Simulation summary

We ran ωB97M-V/SMD//B3LYP-D4 on the aqueous cleavage of the Sn-O bond of Sn(OH)$_3$-OZn(OH)(H$_2$O)$_2$ (a cluster model of an oxide of In, Ga, Zn or Sn, such as IGZO or ITO) by HF (microsolvated by 3 extra waters, 1 mol/L etchant, metal binds the entering ligand first) (remark: this method missed its lab check; includes the metal's uptake of water; the metal may hold too few waters; forms with a further bridge, which can be much lower, were left out) and found that its ΔE$_{elec}$ (separated reactants → INT, bond intact, new metal-bound group other than H2O) is -205.8 kJ mol⁻¹, its E$_{el}$(TS2, Sn–O cleavage) − E$_{el}$(separated reactants) is -143.9 kJ mol⁻¹ and its ΔE$_{el}$(separated reactants → product complex) is -170.5 kJ mol⁻¹.